First-principles data

1T-SnSe2 (P-3m1), +2.25% uniaxial strain along [1-100] by r2SCAN+D3(BJ) → mean ε_trans -0.636 %
rhombohedral CsCu₂BiCl₆ (R-3), -1% strain applied along the [0001] axis by r2SCAN → mean ε_trans 0.401 %